rhombohedral B5P2AsSb2 in R3m
functional: r2SCANh
theoretical direct band gap: 1.897 eV

tetragonal CdZn2S3 in I-4m2, +2.25% equibiaxial strain in (001), other strain components zero
functional: PET-OMAD-S (machine-learned potential)
total energy per atom referenced to zero strain: 9.395 meV atom⁻¹
average in-plane stress (tensile positive): 3.047 GPa

stannite-type Cu2ZnGeSe4
functional: LDA
formation enthalpy: -0.34 eV per atom

cubic PdIn in Pm-3m, under uniaxial strain of -1.6% in the [110] direction
functional: LDA
remark: without LO-TO splitting
highest Γ-point phonon frequency: 156 cm^-1

orthorhombic AlTe in Fmm2
functional: optPBE-vdW
atomic volume: 33.1 Å³/atom

rhombohedral CsNS3 in R3m
functional: AM05
theoretical electronic band gap: 0.00 eV

tetragonal GeSi4C5 in I-4
functional: mBJ
theoretical direct band gap: 2.991 eV

defect chalcopyrite MnGa2S4, under biaxial strain of +1.5% in the (001) plane
functional: PBEsol
remark: without LO-TO splitting
highest Γ-point phonon frequency: 348 cm^-1

orthorhombic RbO2Cl in Cmcm, under biaxial strain of -0.5% in the (001) plane
functional: PBEsol
εs: 6.6

In4NP3 in R3m
functional: GFN1-xTB (tight binding)
remark: without LO-TO splitting
highest Γ-point phonon frequency: 414 cm^-1

cubic MgO2
functional: G0W0+BSE
electron–hole binding energy of the lowest direct excitonic state: 3.362 eV
lowest bright exciton energy: 7.715 eV
n_BSE(589 nm): 1.635

CaFe2Si2 in I4/mmm, +2% uniaxial strain along [100]
functional: r²SCAN
magnetic moment: 0.82 μB/atom